- Li3Au (Fm-3m, cubic): r²SCAN+rVV10 crystallographic density Dx 5.99 g/cc, atomization energy per atom 2.52 eV atom⁻¹, Fermi-level density of states 0.302 per eV per atom